DFT results

crystal  space group  method  relative energy E_rel (reference: P31c structure) [meV/atom]
γ-Si₃N₄  Fd-3m  r2SCAN+D4  135.0